{"compound": "ZnSnO3 (zinc metastannate)", "space_group": "No. 140", "method": "SevenNet-0 (machine-learned potential)", "wavenumber of the lowest-lying optical phonon at the Brillouin zone centre (negative if imaginary) [cm⁻¹]": -286.4}
{"compound": "Cu3Pt4Cr", "space_group": "No. 139", "method": "MACE-MPA-0 (machine-learned potential)", "wavenumber of the lowest-lying optical phonon at the Brillouin zone centre (negative if imaginary) [cm⁻¹]": 77.16}
{"compound": "Sn4Ag", "space_group": "No. 68", "method": "DFT (PBEsol)", "wavenumber of the lowest-lying optical phonon at the Brillouin zone centre (negative if imaginary) [cm⁻¹]": 19.46}
{"compound": "Cs4HClBr2", "space_group": "No. 10", "method": "PET-OMAD-S (machine-learned potential)", "wavenumber of the lowest-lying optical phonon at the Brillouin zone centre (negative if imaginary) [cm⁻¹]": 25.02}
{"compound": "C2Cl6Br5SeTa", "space_group": "No. 36", "method": "rVV10", "wavenumber of the lowest-lying optical phonon at the Brillouin zone centre (negative if imaginary) [cm⁻¹]": 13.14}
{"compound": "PdZnLa4N4", "space_group": "No. 65", "method": "SevenNet-0 (machine-learned potential)", "wavenumber of the lowest-lying optical phonon at the Brillouin zone centre (negative if imaginary) [cm⁻¹]": 46.32}
{"compound": "Mo2VZrN4", "space_group": "No. 156", "method": "PET-MAD-S 1.6 (machine-learned potential)", "wavenumber of the lowest-lying optical phonon at the Brillouin zone centre (negative if imaginary) [cm⁻¹]": 123.7}
{"compound": "Cu6Pt", "space_group": "No. 69", "method": "EAM (force field)", "wavenumber of the lowest-lying optical phonon at the Brillouin zone centre (negative if imaginary) [cm⁻¹]": -77.19}
{"compound": "Sn2SeO5", "space_group": "No. 114", "method": "DFT (PBEsol)", "wavenumber of the lowest-lying optical phonon at the Brillouin zone centre (negative if imaginary) [cm⁻¹]": 22.40}
{"compound": "Pt4Mo", "space_group": "No. 139", "method": "PET-MAD-S 1.6 (machine-learned potential)", "wavenumber of the lowest-lying optical phonon at the Brillouin zone centre (negative if imaginary) [cm⁻¹]": 54.05}
{"compound": "rock-salt lead sulfide", "system": "(110) in-plane biaxial strain of +1%", "method": "PET-MAD-S 1.6 (machine-learned potential)", "wavenumber of the lowest-lying optical phonon at the Brillouin zone centre (negative if imaginary) [cm⁻¹]": 55.41}
{"compound": "Nb2V2CN", "space_group": "No. 156", "method": "MACE-MPA-0 (machine-learned potential)", "wavenumber of the lowest-lying optical phonon at the Brillouin zone centre (negative if imaginary) [cm⁻¹]": 68.96}